DFT results

| crystal | system | functional | remark | result |
|---|---|---|---|---|
| bond scission of adsorbed SiH2F that gives SiH2* and F* on iridium (111) | - | optB88-vdW//rev-vdW-DF2 | not checked against measurements | reaction energy at infinite separation of the adsorbed species 0.97 eV |
| amorphous Al2O3 with 7.2 OH/nm² | reaction O-H* + MoO2Cl2 → O-MoO2Cl* + HCl at a full inhibitor layer of CF3C2H4SH (bound by CF3C2H4SH + OH* → C3H4SF3* + H2O; 2.7 per nm²), surface cell area 1.11 nm² | ωB97M-V//r²SCAN+rVV10 | not checked against measurements; one patch of a glass that a learned potential made; the separated products may be too high; the slab has a lower form | ΔE_rxn (separated reactants → separated products) -0.42 eV |